DFT results

PET-OMat-S (machine-learned potential) run on Ba2Hf2As3Br3 (P-6m2) finished: elastic constant C11 = 44.10 GPa, elastic constant C12 = 38.41 GPa, elastic constant C13 = 16.68 GPa, elastic constant C33 = 46.25 GPa, elastic constant C44 = -5.41 GPa
LDA run on Bi2GeTe4 (R-3m, no. 166), +2% biaxial strain in the (0001) plane, other dimensions held finished: electron effective mass m* = 0.12 m0